At the MACE-MPA-0 (machine-learned potential) level, rhombohedral Li₂NaSb (R3m) shows a bulk modulus B of 23 GPa.
According to DFT (r2SCAN), triclinic Sn₃As₂Se₅S (P1) has a bulk modulus B of 27 GPa.
According to Stillinger-Weber (force field), Hg5Se4Te (R3m) has a bulk modulus B of 49 GPa.
At the DFT (PBEsol) level, CsLiTe (P4/nmm) shows a bulk modulus B of 18 GPa.
According to PET-OMat-S (machine-learned potential), W2RuN (P-6m2) has a bulk modulus B of 308 GPa.
According to DFT (PBEsol), Nb4Au3 (P6/mmm) has a bulk modulus B of 201 GPa.
At the DFT (PBEsol) level, hexagonal AgCaSb (P6₃mc) shows a bulk modulus B of 58 GPa.
At the DFT (PBEsol) level, rhombohedral ZrCrCN (R3m) (remark: not the ground state) shows a bulk modulus B of 233 GPa.
According to PET-OMAD-S (machine-learned potential), Hg4SeTe3 (I-42m) has a bulk modulus B of 42 GPa.
At the DFT (PBEsol) level, SrAg2Au (R3m) shows a bulk modulus B of 51 GPa.
At the SevenNet-0 (machine-learned potential) level, orthorhombic ZnCaBaSb₂ (Cmc2₁) shows a bulk modulus B of 31 GPa.
According to PET-OMat-S (machine-learned potential), MnFe2In (Fm-3m) (remark: not the ground state) has a bulk modulus B of 200 GPa.
At the rVV10 level, rhombohedral Cr₂CP₂ (R3̄m) shows a bulk modulus B of 174 GPa.
At the DFT (PBEsol) level, cubic Bi₄PtPd₃Y₄ (P4̄3m) shows a bulk modulus B of 91 GPa.
According to PBEsol+U, cubic MnVK₂F₆ (Fm3̄m) has a bulk modulus B of 69 GPa.
According to DFT (PBEsol), half-Heusler IrNbGe has a bulk modulus B of 208 GPa.
According to DFT (r2SCAN), rhombohedral BaNiF₆ (barium hexafluoronickelate(IV)) (R3̄) has a bulk modulus B of 45 GPa.
At the GFN1-xTB (tight binding) level, cubic HgPd₇ (Fm3̄m) shows a bulk modulus B of 124 GPa.
According to DFT (PBEsol), tetragonal ordered Ba₀.₅Sr₀.₅PbO₂ (P4/mmm) has a bulk modulus B of 92 GPa.
According to PET-OMAD-S (machine-learned potential), tetragonal Ru₂MoHf₃ (P4/mmm) has a bulk modulus B of 178 GPa.
At the DFT (PBEsol) level, TiCo2Ni (P4/mmm) shows a bulk modulus B of 217 GPa.
At the DFT-LDA level, chalcopyrite lithium gallium selenide shows a bulk modulus B of 43 GPa.
At the DFT (PBEsol) level, Sc2In2AlN5 (R-3m) shows a bulk modulus B of 206 GPa.
At the DFT (PBEsol) level, orthorhombic Cr₃TiW₂ (Amm2) shows a bulk modulus B of 254 GPa.
According to DFT (PBEsol), tetragonal CuRuZrMg (P4mm) has a bulk modulus B of 113 GPa.
According to PET-OMAD-S (machine-learned potential), orthorhombic Pb₃S₂Se (Cmcm) has a bulk modulus B of 52 GPa.
According to PET-OMat-S+D3(BJ) (machine-learned potential), trigonal GeBiSe₃ (P3̄1m) has a bulk modulus B of 24 GPa.
At the PET-MAD-S 1.6 (machine-learned potential) level, hexagonal Al₂CuAuO₄ (P6̄m2) shows a bulk modulus B of 176 GPa.
At the DFT (r2SCAN) level, tetragonal Al₃AgAs₂Se₂ (P4̄m2) shows a bulk modulus B of 67 GPa.
At the DFT (PBEsol) level, orthorhombic Rh₂Ir₂RuCuW₂ (C222) shows a bulk modulus B of 326 GPa.
According to BEEF-vdW, Na3LiTe2 (P-4m2) has a bulk modulus B of 22 GPa.
At the DFT (PBEsol) level, triclinic Al₄GaPN₄ (P1) shows a bulk modulus B of 164 GPa.